DFT results

r2SCAN+rVV10 gives 1L-BiTeI/1L-HfNCl an interface dipole potential step of 0.053 eV. r2SCAN+rVV10 predicts that IrGe₄(0001) [P3₁21] on top of Al₂O₃(011̄2) [R3̄c] has an interfacial dipole energy of 0.42 eV.